DFT results

DFT (r2SCAN) run on B-substituted (112)[1-10] STGB (Si site) of C11b MoSi2, GB solute coverage = 1.22 atoms nm⁻² (remark: not checked against measurements) finished: segregation energy from the same sort of site in bulk MoSi2 (negative if bound) (most stable site) = -1.34 eV